{"formula": "a-Al₂O₃/a-SiO₂ interface with a nearby oxygen vacancy", "case": "4.1 Å deep in the a-Al₂O₃ layer measured from interface 2, bonded to 3 Al", "xc": "HISS", "remark": "one site in one model; shallow levels aren't counted; includes a wider rearrangement of the stack; a lower structure may be missing", "stable charge with the Fermi level at the VBM of amorphous Al2O3 [e]": 2, "stable charge with the Fermi level at the CBM of amorphous Al2O3 [e]": 0.00}